{"compound": "Ir4Cu3", "space_group": "R3", "system": "at 5 GPa", "method": "DFT-r2SCAN", "volume [Å³ per atom]": 13.0}
{"compound": "monoclinic Nb₈Ni₃Ru", "space_group": "C2/m, #12", "method": "r2SCAN+rVV10", "volume [Å³ per atom]": 15.6}